First-principles data

Calculations on BAsH5Br (space group Cmc21) with HSE06+BSE yield a median of the optical transition energies of 7.530 eV.
With PBEsol, we obtain for Fe3Ni (space group Cmmm) a DOS within ~0.2 eV of EF of 1.108 states/eV per atom, a mean carrier speed at the Fermi energy of 2.833 10⁵ m/s, a spin polarisation near the Fermi level of -6.33 %, a largest atomic spin magnetic moment of 2.361 μ_B, an E_MCA (positive: easy axis, negative: easy plane) of -0.005 meV/atom and a K_MCA (> 0 for an easy axis) of -0.069 MJ/m³.